Computed values

Formula	Symmetry	Case	Theory	Result
C	R-3m, rhombohedral	-1.2% (0001) biaxial strain	GFN1-xTB (tight binding)	E_strained − E_unstrained 11.97 meV/atom; mean in-plane normal stress in the tension-positive convention -19.11 GPa
rock-salt SrO	Fm-3m	-2% biaxial strain in the (001) plane	rigid-ion Morse (force field)	E_strained − E_unstrained 8.877 meV/atom; mean in-plane normal stress in the tension-positive convention -4.425 GPa
AlScN2	P4/nmm, tetragonal	+2.4% (001) biaxial strain	RPBE	E_strained − E_unstrained 11.36 meV/atom; mean in-plane normal stress in the tension-positive convention 7.094 GPa
rhombohedral Sb	R-3m, rhombohedral	+1% (0001) biaxial strain	optB88-vdW	E_strained − E_unstrained 1.791 meV/atom; mean in-plane normal stress in the tension-positive convention 0.879 GPa
InGaN2	R3m	+1.5% uniaxial strain along [0001]	GFN1-xTB (tight binding)	E_strained − E_unstrained 1.212 meV/atom; σ (uniaxial, tension positive) 1.773 GPa
bcc V	-	-0.5% (001) biaxial strain	PET-MAD-S 1.6 (machine-learned potential)	E_strained − E_unstrained 0.393 meV/atom; mean in-plane normal stress in the tension-positive convention -0.916 GPa
GaAs	-	+2.4% axial strain in the [110] direction	LDA	E_strained − E_unstrained 4.416 meV/atom; σ (uniaxial, tension positive) 2.696 GPa
wurtzite SiC	-	-2.25% (10-10) biaxial strain	PBE+D3(BJ)	E_strained − E_unstrained 19.01 meV/atom; mean in-plane normal stress in the tension-positive convention -13.46 GPa